Simulation summary

At the vdW-DF-C09 level, cubic In2CaGe [Fm-3m, #225] (lattice parameters set to Li2CaGe values) shows a near-Fermi-level density of states (DOS, window half-width ≈ 0.2 eV) of 0.376 states/eV per atom, a mean magnitude of the group velocity on the Fermi surface of 9.869 10⁵ m/s, an elastic stiffness coefficient c11 of 118.9 GPa, an elastic stiffness coefficient c12 of 182.6 GPa and an elastic stiffness coefficient c44 of 61.45 GPa. At the SG4 level, monoclinic InAg2Sb [P21/m, #11] shows a near-Fermi-level density of states (DOS, window half-width ≈ 0.2 eV) of 0.361 states/eV per atom. At the rev-vdW-DF2 level, CuClI [P-1] (+1.5% uniaxial strain along [100], other dimensions held) shows a near-Fermi-level density of states (DOS, window half-width ≈ 0.2 eV) of 0.576 states/eV per atom. According to GGA-PBEsol, tetragonal Ni4Zn5 [I4/mmm, #139] has a near-Fermi-level density of states (DOS, window half-width ≈ 0.2 eV) of 0.478 states/eV per atom.